First-principles data

- Ba2V3O8(OH) in P21/m: r2SCAN+U modulus of elasticity in shear 39.7 GPa, elastic modulus 102 GPa, Poisson's coefficient ν 0.29, theoretical density 4.63 g cm⁻³, bulk modulus (K) 81.3 GPa, A^U 0.34
- monoclinic UK5O5 in C2/m: r2SCAN+U atomic volume 19.1 A^3/atom
- tetragonal Zn4Pt3PdSr2 in P-4m2: r2SCAN meta-GGA spectral width of the indefinite-permittivity range 0.00 eV, mean imaginary dielectric constant ε₂ due to interband transitions at wavelengths of 800 to 2500 nm 37
- monoclinic Be2Li2RbF7 in P21/c: r2SCAN meta-GGA theoretical density 2.78 g cm⁻³